We ran HSEsol on an ultrathin sheet of HfS$_{2}$Se$_{4}$Te$_{2}$Zr$_{3}$ (remark: doubtful: it includes the strain energy of another functional's geometry) and found that its enthalpy of mixing from the two-dimensional end members Hf$_{2}$SSe$_{2}$Te and Zr$_{2}$SSe$_{2}$Te of the same structure type is 0.124 meV/atom.